Task: estimate the MACE-MPA-0 (machine-learned potential) result for the (110) surface of NpO2 in Fm-3m (3.8 Å film).
Answer: surface energy σ 0.92 J m⁻²

Q: What does DFT-r2SCAN give for a (10-10) slab of trigonal Cs2 F6 Pb1 in P-3m1, trigonal (11.1 Å film)?
A: The surface energy σ is 0.19 J m⁻².

Task: estimate the DFT-PBEsol result for a (001) slab of tetragonal Pd4 Si2 Sr1 in P4_2/mnm, tetragonal (3.8 Å film).
Answer: surface energy σ 1.47 J m⁻²

Task: estimate the MS-PBEl result for a (010) slab of orthorhombic Ni5 Ti1 in Cmmm, orthorhombic (10.5 Å film) (remark: doubtful: it includes the strain energy of another functional's geometry).
Answer: surface energy σ 2.29 J m⁻²

Task: estimate the PET-OMAD-S (machine-learned potential) result for a (100) slab of tetragonal Au4 In1 Sr1 Zn1 in I-4m2, tetragonal (10.6 Å film).
Answer: surface energy σ 0.94 J m⁻²

Q: What does DFT-r2SCAN give for a (010) slab of orthorhombic N3 Sc1 Y2 in Immm, orthorhombic (4.8 Å film)?
A: The surface energy σ is 1.08 J m⁻².

Task: estimate the vdW-DF2 result for the (110) surface of Mg4Cu5Zn in P4/mmm (6.5 Å film) (remark: doubtful: it includes the strain energy of another functional's geometry).
Answer: surface energy σ 0.90 J m⁻²

Q: What does optB88-vdW give for a (010) slab of monoclinic Al1 Ba2 Zn2 in C2/m, monoclinic (9.9 Å film) (remark: doubtful: it includes the strain energy of another functional's geometry)?
A: The surface energy σ is 0.89 J m⁻².

Q: What does DFT-PBEsol give for a (10-10) slab of hexagonal As1 Cr1 Pd1 in P-62m, hexagonal (11.2 Å film)?
A: The surface energy σ is 1.26 J m⁻².

Q: What does GAM give for a (101) slab of tetragonal Pt1 V8 in I4/mmm, tetragonal (8.6 Å film) (remark: doubtful: it includes the strain energy of another functional's geometry)?
A: The surface energy σ is 3.22 J m⁻².

Task: estimate the HSE12s result for a (100) slab of tetragonal F1 Mn1 O3 Sr2 in P4/nmm, tetragonal (5.7 Å film) (remark: not the ground state; doubtful: it includes the strain energy of another functional's geometry).
Answer: surface energy σ 0.96 J m⁻²

Task: estimate the SOGGA result for a (100) slab of orthorhombic Ni2 Pt1 Ru3 in Pmma, orthorhombic (7.4 Å film) (remark: doubtful: it includes the strain energy of another functional's geometry).
Answer: surface energy σ 2.95 J m⁻²

Task: estimate the DFT-HSE06 result for a (11-20) slab of trigonal Pd1 Pt2 Sr6 in P-31m, trigonal (11.0 Å film) (remark: doubtful: it includes the strain energy of another functional's geometry).
Answer: surface energy σ 0.59 J m⁻²

Q: What does DFT (LDA) give for a (110) slab of orthorhombic Mo2 Ni1 Rh1 in Pmmm, orthorhombic (6.6 Å film) (remark: doubtful: it includes the strain energy of another functional's geometry)?
A: The surface energy σ is 2.83 J m⁻².

Q: What does r2SCAN+rVV10 give for a (100) slab of tetragonal Be2 N2 Sr1 in I4/mcm, tetragonal (11.2 Å film)?
A: The surface energy σ is 2.44 J m⁻².

Q: What does DFT (LDA) give for the (010) surface of Zr3Ni2Si4 in C2/m (7.8 Å film) (remark: doubtful: it includes the strain energy of another functional's geometry)?
A: The surface energy σ is 2.37 J m⁻².